| Formula | Case | Functional | Remark | I<sub>IR</sub> per cell (in-plane, x + y) [km/mol] |
|---|---|---|---|---|
| α-cristobalite SiO<sub>2</sub>(101) with a single-silanol density of 4.9 nm⁻² | band of the bend of NH bonded to Hf and N (mixed with the Hf-N stretch of NH bonded to Hf and N; the lower in wavenumber of 2 such; one mode per cell) at the reacting site after the step O-HfCl3* + N2H4 → O-HfCl2(NHNH2)* + HCl (earlier: HfCl4 binds at O-H and loses Cl as HCl), 1.6 nm² cell | DFT (PBEsol) | not checked against measurements; another conformer than in r2SCAN+rVV10; the product may have lower forms; less sure, as it couples to atoms that were held; rough, from few k-points | 180 |